HSE06 hybrid DFT gives an As–B defect pair (As_N–B_Ga) in wurtzite GaN (charge +1, spin 1/2, about Cs symmetry, nucleus: Ga with 3 N at 1.92 to 1.93 Å and 1 As at 2.31 Å, 2.31 Å from the atom with the most spin) a quadrupole coupling eQVzz/h of ⁶⁹Ga of 18.3 MHz, a field-gradient asymmetry η of 0.20, a net spin on the atom (in its Voronoi cell) of 0.013 electrons, a net s spin on the atom (in its PAW sphere) of -0.002 electrons, a net p spin on the atom (in its PAW sphere) of 0.003 electrons and a net d spin on the atom (in its PAW sphere) of 0.005 electrons.